Calculated properties

With r2SCAN+rVV10, we obtain for As2 Ca2 Cs5 (I4/mmm) (remark: the magnetic order is undecided) a net spin moment of 0.08 μB/atom.

With r2SCAN, we obtain for tantalum nitride (Pm) a net spin moment of 0.00 μB/atom.

Calculations on S16 Ta24 Tl3 (P-1) with r2SCAN yield a net spin moment of 0.00 μB/atom.

Calculations on Li4Cu6Mg2As4S13 (I-42m) with HSE06 yield a net spin moment of 0.00 μB/atom.

With r2SCAN, we obtain for PtAu3Al4 (R3) a net spin moment of 0.00 μB/atom.

Calculations on PtIn32Sb31 (Cm) with r2SCAN+rVV10 yield a net spin moment of 0.00 μB/atom.

Calculations on Ca6 Ge1 La14 O42 Sn7 (R3) with HSE06 yield a net spin moment of 0.00 μB/atom.

Calculations on Cs1 S3 Ta1 (P2_1) with r2SCAN+rVV10 yield a net spin moment of 0.00 μB/atom.

Calculations on Ba2 O6 Ta1 V1 (I4/mmm) with PBE0 yield a net spin moment of 0.00 μB/atom.

With r2SCAN, we obtain for Ti3OsSi3 (Cmcm) a net spin moment of 0.00 μB/atom.

With r2SCAN, we obtain for K1 N4 Ni20 (P4/mmm) (remark: the magnetic order is undecided) a net spin moment of 0.34 μB/atom.

Calculations on Hf5 La3 N10 Y2 (R3m) with r2SCAN yield a net spin moment of 0.00 μB/atom.

With r2SCAN, we obtain for Li2 Pd1 Zn1 (F-43m) a net spin moment of 0.00 μB/atom.

With r2SCAN, we obtain for Hf7 N10 Nb2 Rb1 (R-3m) a net spin moment of 0.00 μB/atom.

Calculations on MAX-phase Zr2InN with r2SCAN yield a net spin moment of 0.00 μB/atom.

With r2SCAN, we obtain for Li3 Nb16 O32 (P-1) a net spin moment of 0.00 μB/atom.

Calculations on Cs12 O3 Te2 (P2_1/m) with r2SCAN+rVV10 (remark: the magnetic order is undecided) yield a net spin moment of 0.08 μB/atom.

With r2SCAN+rVV10, we obtain for CH4S6 (R3) a net spin moment of 0.00 μB/atom.

With HSE06, we obtain for Mg7 O40 Pb1 Pd1 Sn15 (Pm) a net spin moment of 0.00 μB/atom.

Calculations on Au1 Ga1 Zr3 (Pmc2_1) with r2SCAN yield a net spin moment of 0.00 μB/atom.

Calculations on Al1 As2 In1 (Pna2_1) with HSE06 yield a net spin moment of 0.00 μB/atom.

Calculations on Ag16 Ca7 Pt1 Te16 (C2/m) with HSEsol yield a net spin moment of 0.00 μB/atom.

With r2SCAN+rVV10, we obtain for Ge1 K1 S3 Y1 (P2_1/m) a net spin moment of 0.00 μB/atom.

Calculations on Mn7Ni2Al7 (Pmmm) with r2SCAN (remark: the magnetic order is undecided) yield a net spin moment of 0.72 μB/atom.